Computed values

low-density amorphous InGaZnO<sub>4</sub> (5.53 g/cm³), O atom (bonded to 1 In, 1 Ga and 1 Zn; 3.21 Å from the defect) at interstitial H (charge +1; as a hydroxyl; nearest metals Zn at 2.4 Å, Ga at 2.6 Å, Ga at 2.6 Å, In at 3.1 Å and Zn at 3.2 Å) by LAK on r2SCAN geometries (remark: such values missed their lab check; a learned potential made the glass) -> oxygen-17 quadrupolar coupling C_Q 5.52 MHz